silicon diselenide (100) grown on silicon (111), fit 3
functional: r2SCAN+rVV10
shortest interatomic distance across the interface: 2.34 angstrom